{"compound": "SrCu2BiF8", "space_group": "#2", "system": "lattice parameters set to SrAg2BiF8 values", "method": "r²SCAN", "net magnetic moment [μB per atom]": 0.08}
{"compound": "KRuO3", "space_group": "#14", "system": "+1% (001) biaxial strain, out-of-plane dimension fixed", "method": "r²SCAN+D3(BJ)-ATM", "net magnetic moment [μB per atom]": 0.20}
{"compound": "Y2MnNi4P3", "space_group": "#115", "method": "optB88-vdW+SOC", "net magnetic moment [μB per atom]": 0.33}
{"compound": "Li2NiIn", "space_group": "#216", "system": "lattice parameters set to Li2PtIn values", "method": "WC", "net magnetic moment [μB per atom]": 0.00}